| formula | symmetry | case | theory | remark | result |
|---|---|---|---|---|---|
| bare Ru(0001) | - | C atom (in C2H5Ga; bonded to 3 H and C) of reacted GaEt3 (split into C2H5Ga (on Ru) and 2 × C2H5 (on Ru)), coverage 0.99 per nm² | r2SCAN ΔSCF on r2SCAN+rVV10 geometries | not checked against measurements; other products may be lower; the hole is probably overscreened in this small cell; a charge-transfer final state, so the main line may lie higher | core-level C 1s binding-energy shift (relative to C bonded to 3 H and C in gaseous GaEt3, after adding the adsorbate-free surface's work function) -0.55 eV; final-state (screening) part of the C 1s shift (relative to C bonded to 3 H and C in gaseous GaEt3, after adding the adsorbate-free surface's work function) -1.71 eV |
| uncovered (110) face of tungsten | - | C atom (in C2H5O; bonded to 3 H and C) of reacted Si(OEt)4 (split into C6H15O3Si (on W) and C2H5O (on W)), θ = 0.88 nm⁻² | r2SCAN ΔSCF on r2SCAN+rVV10 geometries | not checked against measurements; other products may be lower | core-level C 1s binding-energy shift (relative to C bonded to 3 H and C in gaseous Si(OEt)4, after adding the adsorbate-free surface's work function) -0.56 eV; initial-state part of the C 1s shift (relative to C bonded to 3 H and C in gaseous Si(OEt)4, after adding the adsorbate-free surface's work function) 1.33 eV; final-state (screening) part of the C 1s shift (relative to C bonded to 3 H and C in gaseous Si(OEt)4, after adding the adsorbate-free surface's work function) -1.89 eV |
| bare amorphous InGaZnO4 | - | C atom (bonded to 3 H and N; one of 2 alike) of intact adsorbed HNMe2, coverage 0.86 per nm² | r2SCAN ΔSCF on r2SCAN+rVV10 geometries | not checked against measurements; one small patch, and a learned potential made the glass | core-level C 1s binding-energy shift (relative to C bonded to 3 H and N in gaseous HNMe2) 0.62 eV; initial-state part of the C 1s shift (relative to C bonded to 3 H and N in gaseous HNMe2) 1.79 eV; final-state (screening) part of the C 1s shift (relative to C bonded to 3 H and N in gaseous HNMe2) -1.17 eV |
| bare RuAl (110) substrate | - | C atom (in C8H12Pt; bonded to 3 H and C) of reacted Pt(MeCp)Me3 (split into C8H12Pt (on Al and Ru), CH3 (on Al and Ru) and H (on Ru)), θ = 1.00 nm⁻² | RPBE ΔSCF on r2SCAN+rVV10 geometries | not checked against measurements; other products may be lower | core-level C 1s binding-energy shift (relative to C bonded to 3 H and C in gaseous Pt(MeCp)Me3, after adding the adsorbate-free surface's work function) -1.63 eV |
| TiSi2(001) (Strukturbericht C54, clean surface) | - | C atom (bonded to 3 H and C; 2.5 Å above the adsorbate-free surface's top heavy atom) of intact adsorbed acetone, θ = 0.64 nm⁻² | PBEsol ΔSCF on r2SCAN+rVV10 geometries | not checked against measurements; the thin slab distorts; the surface is metastable, as it has a lower form | core-level C 1s binding-energy shift (relative to C bonded to 3 H and C in gaseous acetone, after adding the adsorbate-free surface's work function) -2.05 eV |
| Si-terminated bare CoSi2(111) surface (outermost trilayer Si-Co-Si) | - | C atom (bonded to 3 F and C; 2.7 Å above the adsorbate-free surface's top heavy atom) of intact adsorbed hexafluoroacetylacetone (enol), θ = 0.91 nm⁻² | PBEsol ΔSCF on r2SCAN+rVV10 geometries | not checked against measurements | core-level C 1s binding-energy shift (relative to C bonded to 3 F and C in gaseous Hhfac, 1.32, 1.34, 1.35 and 1.54 Å from its heavy neighbours, after adding the adsorbate-free surface's work function) -2.10 eV |
| p(2×1)-O/Mo(110) (0.5 ML, threefold hollow) | - | C atom (bonded to O and Ru, and to 2 Mo of the surface) of intact adsorbed tricarbonyl(2,3-dimethylbutadiene)ruthenium, θ = 0.89 nm⁻² | PBEsol ΔSCF on r2SCAN+rVV10 geometries | not checked against measurements; at best metastable, as a reacted form is lower | core-level C 1s binding-energy shift (relative to C bonded to O and Ru in gaseous Ru(dmbd)(CO)3, after adding the adsorbate-free surface's work function) -2.92 eV |
| bare NiAl(110) | - | C atom (in CO; bonded to O, and to Ni of the surface) of reacted CO2 (split into O (on Al and Ni) and CO (on Ni)), coverage 1.08 per nm² | r2SCAN ΔSCF on r2SCAN+rVV10 geometries | not checked against measurements; other products may be lower | core-level C 1s binding-energy shift (relative to C bonded to 2 O in gaseous CO2, after adding the adsorbate-free surface's work function) -6.63 eV; initial-state part of the C 1s shift (relative to C bonded to 2 O in gaseous CO2, after adding the adsorbate-free surface's work function) -1.32 eV; final-state (screening) part of the C 1s shift (relative to C bonded to 2 O in gaseous CO2, after adding the adsorbate-free surface's work function) -5.31 eV |
| clean α-Al2O3(0001) surface | - | C atom (bonded to H, N and C; C-N 1.35 Å, C-C 1.40 Å) of intact adsorbed pyrrole, θ = 0.73 nm⁻² | HSE06 ΔSCF on r2SCAN+rVV10 geometries | not checked against measurements | core-level C 1s binding-energy shift (relative to C bonded to H, N and C in gaseous pyrrole) 0.26 eV |
| 4H-silicon carbide | P63mc, no. 186 | F–O complex (F(i)–O(i)), 4H polytype, charge +1, on the C site with 4 Si at 1.88 to 1.90 Å, atom: C with 1 O at 1.40 Å, 1 F at 1.46 Å and 2 Si at 1.87 Å, 1.4 Å from the defect | HSE06 ΔSCF on r2SCAN geometries | such values missed their lab check | core-level C 1s binding-energy shift (relative to the same site in the perfect crystal) 4.98 eV; core-level C 1s binding-energy shift (relative to the mean over C's sites in the perfect crystal) 4.96 eV |
| silicon (Si) | - | C–Zn complex (C(Si)–Zn(Si)), charge -2, atom: C with 3 Si at 1.93 Å and 1 Zn at 2.17 Å, part of the defect | r2SCAN ΔSCF | such values missed their lab check; one k-point can split like atoms by about 0.3 eV | core-level C 1s binding-energy shift (relative to C on Si's site at charge 0) -1.50 eV; initial-state part of the C 1s shift (relative to C on Si's site at charge 0) -1.54 eV; final-state (screening) part of the C 1s shift (relative to C on Si's site at charge 0) 0.04 eV |
| pristine (-111) facet of m-ZrO2 | - | C atom (in C2H6N; bonded to 3 H and N; one of 2 alike) of the adsorbed product of the step Hf(NMe2)4 → Hf(NMe2)3* + NMe2*, θ = 0.75 nm⁻² | PBEsol ΔSCF on r2SCAN+rVV10 geometries | not checked against measurements; the product may have lower forms | core-level C 1s binding-energy shift (relative to C bonded to 3 H and N in gaseous Hf(NMe2)4) -1.14 eV |
| uncovered (0001) face of cobalt | - | C atom (in C4H10Al; bonded to 2 H, C and Al; C-C 1.53 Å, C-Al 2.03 Å) of reacted AlEt3 (split into C4H10Al (on Co) and C2H5 (on Co)), θ = 1.19 nm⁻² | r2SCAN ΔSCF on r2SCAN+rVV10 geometries | not checked against measurements; other products may be lower | core-level C 1s binding-energy shift (relative to C bonded to 2 H, C and Al in gaseous AlEt3, after adding the adsorbate-free surface's work function) -1.12 eV; initial-state part of the C 1s shift (relative to C bonded to 2 H, C and Al in gaseous AlEt3, after adding the adsorbate-free surface's work function) 1.56 eV; final-state (screening) part of the C 1s shift (relative to C bonded to 2 H, C and Al in gaseous AlEt3, after adding the adsorbate-free surface's work function) -2.68 eV |
| α-cristobalite SiO2(101) with 4.9 Q³ silanols/nm² | - | C atom (in C9H24HfN3O3; bonded to H, N, C and O) of the adsorbed product of the step O-Hf(NEtMe)3* + O3 → O-Hf(NEtMe)2(NMeCHMe-OOOH)* (earlier: Hf(NEtMe)4 binds at O-H and loses NEtMe as HNEtMe), θ = 0.61 nm⁻² | HSE06 ΔSCF on r2SCAN+rVV10 geometries | not checked against measurements; the product may have lower forms | core-level C 1s binding-energy shift (relative to C bonded to 2 H, N and C in gaseous Hf(NEtMe)4) 1.69 eV |
| bare Cu(111) | - | C atom (bonded to 3 H and C) of intact adsorbed acetic acid, coverage 1.14 per nm² | r2SCAN ΔSCF on r2SCAN+rVV10 geometries | not checked against measurements; the hole is probably overscreened in this small cell; a charge-transfer final state, so the main line may lie higher | core-level C 1s binding-energy shift (relative to C bonded to 3 H and C in gaseous AcOH, after adding the adsorbate-free surface's work function) -0.46 eV; final-state (screening) part of the C 1s shift (relative to C bonded to 3 H and C in gaseous AcOH, after adding the adsorbate-free surface's work function) -1.56 eV |
| bare TiN(100) | - | C atom (bonded to 3 C) of intact adsorbed Pt(MeCp)Me3, coverage 0.86 per nm² | PBEsol ΔSCF on r2SCAN+rVV10 geometries | not checked against measurements; partly dissociated, with a bond stretched by over 18% | core-level C 1s binding-energy shift (relative to C bonded to 3 C and Pt in gaseous Pt(MeCp)Me3, after adding the adsorbate-free surface's work function) -2.95 eV |
| hydroxylated w-ZnO(0001) with a bridging OH coverage of 5.6 nm⁻² | - | C atom (in CH3O3S; bonded to 3 H and S) of the adsorbed product of the step OH* + MeSO3H → O3SMe* + H2O, θ = 0.92 nm⁻² | HSE06 ΔSCF on r2SCAN+rVV10 geometries | not checked against measurements; the slab has an unscreened polarization field; the product may have lower forms | core-level C 1s binding-energy shift (relative to C bonded to 3 H and S in gaseous MeSO3H) -2.07 eV |
| clean NiSi(010) (Pnma setting, b the shortest axis) | - | C atom (bonded to H and 2 C, and to Ni of the surface) of intact adsorbed acetylacetone (enol), θ = 0.89 nm⁻² | RPBE ΔSCF on r2SCAN+rVV10 geometries | not checked against measurements; the thin slab distorts; the surface is metastable, as it has a lower form | core-level C 1s binding-energy shift (relative to C bonded to H and 2 C in gaseous Hacac, after adding the adsorbate-free surface's work function) -0.83 eV |
| uncovered (111) face of rhodium | - | C atom (in C6H18N3Sn; bonded to 3 H and N; one of 6 alike) of reacted Sn(NMe2)4 (split into C6H18N3Sn (on Rh) and C2H6N (on Rh)), θ = 1.01 nm⁻² | PBEsol ΔSCF on r2SCAN+rVV10 geometries | not checked against measurements; other products may be lower | core-level C 1s binding-energy shift (relative to C bonded to 3 H and N in gaseous Sn(NMe2)4, after adding the adsorbate-free surface's work function) -0.59 eV |
| bare monoclinic HfO2(001) | - | C atom (in C2H3O; bonded to O and C, and to O of the surface) of reacted acetic acid (split into C2H3O (on Hf and O) and OH (on Hf)), coverage 0.95 per nm² | r2SCAN ΔSCF on r2SCAN+rVV10 geometries | not checked against measurements; the surface is metastable, as it has a lower form; other products may be lower; less sure, as electrons probably drifted into a level that the hole pulls down | core-level C 1s binding-energy shift (relative to C bonded to 2 O and C in gaseous AcOH) -0.31 eV; final-state (screening) part of the C 1s shift (relative to C bonded to 2 O and C in gaseous AcOH) -2.03 eV |
| bare Ge(100) p(2×2) surface with tilted dimers | - | C atom (bonded to H, N and C; one of 2 alike) of intact adsorbed pyridine, θ = 0.78 nm⁻² | r2SCAN ΔSCF on r2SCAN+rVV10 geometries | not checked against measurements; less sure, as electrons probably drifted into a level that the hole pulls down | core-level C 1s binding-energy shift (relative to C bonded to H, N and C in gaseous pyridine) -0.70 eV; final-state (screening) part of the C 1s shift (relative to C bonded to H, N and C in gaseous pyridine) -2.65 eV |
| bare MgO (100) substrate | - | C atom (bonded to 3 H and C; one of 4 alike) of intact adsorbed SiH3(NiPr2), θ = 0.71 nm⁻² | HSE06 ΔSCF on r2SCAN+rVV10 geometries | not checked against measurements | core-level C 1s binding-energy shift (relative to C bonded to 3 H and C in gaseous SiH3(NiPr2)) -1.18 eV |
| NH2-terminated AlN(0001) with NH3 replacing NH2 on one in four of the top Al atoms | - | C atom (in C4HF5; bonded to 2 F and C, and to N of the surface) of reacted hexafluorobutadiene (split into C4HF5 (with H from the slab, on N) and F (with no bond to the surface)), θ = 1.00 nm⁻² | PBEsol ΔSCF on r2SCAN+rVV10 geometries | not checked against measurements; the slab has an unscreened polarization field; other products may be lower | core-level C 1s binding-energy shift (relative to C bonded to 2 F and C in gaseous C4F6) -2.27 eV |
| amorphous Si3N4 slab terminated by NH2 (4.3 nm⁻²) and NH (4.3 nm⁻²) | - | C atom (in C2H4; bonded to 2 H and C, and to Si of the surface) of reacted C2H4 (inserted into a surface Si-N bond), θ = 0.86 nm⁻² | HSE06 ΔSCF on r2SCAN+rVV10 geometries | not checked against measurements; one small patch, and a learned potential made the glass; the surface is metastable, as it has a lower form; other products may be lower | core-level C 1s binding-energy shift (relative to C bonded to 2 H and C in gaseous C2H4) -2.88 eV |
| SiO2 on (1-100)-oriented SiC (4H polytype) | - | C atom (bonded to 3 Si at 1.78 to 1.79 Å; 0.0 Å from the defect's centre; 0.2 Å into the 4H-SiC from the interface) at a C dangling bond (backed by three Si) (charge -1; 0.2 Å into the 4H-SiC from the interface) in a stack | PBEsol ΔSCF on HSE06 geometries | atoms' shifts narrowly missed their lab check; one small model of the interface | core-level C 1s binding-energy shift (relative to the same atom without the defect) -2.30 eV; initial-state part of the C 1s shift (relative to the same atom without the defect) -1.85 eV; final-state (screening) part of the C 1s shift (relative to the same atom without the defect) -0.45 eV |
| distorted cubic TaN(100) without adsorbates | - | C atom (bonded to H and 2 C, and to Ta of the surface; C-C 1.37 to 1.49 Å, C-surface Ta 2.78 Å; one of 2 alike) of intact adsorbed pyridine, θ = 0.65 nm⁻² | PBEsol ΔSCF on r2SCAN+rVV10 geometries | not checked against measurements; the thin slab distorts; the surface is metastable, as it has a lower form; the slab is probably too thin, so it may be 0.4 eV off | core-level C 1s binding-energy shift (relative to C bonded to H and 2 C in gaseous pyridine, 1.39 and 1.39 Å from its heavy neighbours, after adding the adsorbate-free surface's work function) -2.70 eV |